According to RPBE on r2SCAN geometries, Pd-site In in amorphous Pd₈₀Si₂₀ (unweighted average over sites) (remark: the same calculation in r2SCAN missed its lab check; a learned potential made the glass; some hops end in hardly any well; only 2 sites gave a value; sites were chosen for an easy hop of the host's atom) has an activation energy of the vacancy hop relative to Pd's own (barrier difference less binding) of -0.39 eV.